First-principles data

SCAN+rVV10 gives TiV4Cr (No. 12) a density of states within about 0.2 eV of the Fermi level of 1.499 states/eV per atom.

DFT-LDA gives a neutral interstitial nitrogen atom in TiWAl6 (No. 12) (24 atoms per supercell) a density of states within about 0.4 eV of the Fermi level of 0.359 states/eV per atom.

GGA-PBEsol gives beta-RbSiH3(010) (13.4 Å slab) an ionization energy of 3.88 eV.

PET-OMat-S (machine-learned potential) predicts that BaSn2Te3 (No. 164) has a bulk modulus of 35 GPa.

MACE-MPA-0 (machine-learned potential) predicts that AuAg2S2 (I4/mmm) has a volume of 21.8 Å³/atom.

GGA-PBEsol predicts that ScTiIr (No. 62) has a bulk modulus of 140 GPa.

rVV10 predicts that MgMn2O8 (No. 164) has a formation energy of -1.65 eV/atom.

MS0 gives germanium-site carbon in thortveitite-type Sc2Ge2O7 (1 of 6 replaced) (remark: doubtful: it includes the strain energy of another functional's geometry) a substitution energy of 3.44 eV.

HSE06+D3(BJ) predicts that hafnium-site palladium in HfS3 (No. 11) (1 of 8 replaced) has a calculated gap between filled and empty levels of 0.976 eV.

r²SCAN+rVV10+SOC gives neutral antisite copper on the zirconium sublattice in ZrTiCu2Si4 (No. 99) (32 atoms per supercell, pure elements as reference) (remark: doubtful: it includes the strain energy of another functional's geometry) a formation energy of 4.07 eV.

HISS predicts that the (10-10) surface of MnHfF6 (R-3) (8.3 Å film) has an electron affinity of 2.64 eV.

mBEEF gives Mg5PbNb2Ir8 (No. 65) (middle pair) (remark: doubtful: the average over energy may be far from the value at the Fermi level itself, and can even change the other way) a density of states within about 0.4 eV of the Fermi level of 0.387 states/eV per atom.

r²SCAN gives a neutral native tin interstitial in La2Pd6BSn (No. 12) (30 atoms per supercell) a density of states within about 0.4 eV of the Fermi level of 0.449 states/eV per atom.

GGA-PBEsol predicts that TaNb2VN4(11-20) (No. 156) (5.8 Å slab) has a density of states within about 0.2 eV of the Fermi level of 0.525 states/eV per atom, a spin polarisation near the Fermi level of -5.02 % and a largest spin moment on one atom of 0.553 μB.

GGA-PBEsol gives a neutral iodine vacancy defect (next to 2 Mg and 1 V) in a sheet of MgVI4 (36 atoms per supercell, pure elements as reference) a formation energy of 3.23 eV.

HSE predicts that Y2HfN3 (I4/mmm) (remark: doubtful: it includes the strain energy of another functional's geometry) has a formation energy of -1.80 eV/atom.

GGA-PBEsol predicts that a neutral copper vacancy defect in Mn4CuAl5 (No. 123) (40 atoms per supercell, pure elements as reference) has a formation energy of 0.61 eV.

optB88-vdW gives Br substituting for Te (site 2 of 7) in HfPd3Te7Se (P3m1) (1 in 21) (remark: doubtful: it includes the strain energy of another functional's geometry) a substitution energy of -0.97 eV.

rVV10 predicts that tellurium-site germanium (6-fold site) in Bi2Te3-type In2Te3 (1 of 21 replaced) has a density of states within about 0.4 eV of the Fermi level of 0.502 states/eV per atom.

BLYP predicts that CrB-type ZrSi(100) (11.2 Å slab) has a work function of 3.60 eV.

rVV10 predicts that bromine-site sulfur (site 3 of 3) in Sc2H2ClBr3 (No. 156) (1 of 12 replaced) has a substitution energy of 2.05 eV.

GGA-PBEsol gives MnIr3Al2(10-10) (No. 164) (3.7 Å slab) a net magnetic moment of 0.53 μB/atom.

r²SCAN+rVV10 predicts that RbCu2I3 (Pnma) has a calculated widest gap near the Fermi level of 2.541 eV and a calculated gap between filled and empty levels of 2.541 eV.

PET-OMat-S (machine-learned potential) gives a neutral interstitial lithium atom in SnSi11 (No. 21) (in the silicon-rich limit, using a cell of 48 atoms) a formation energy of 0.03 eV.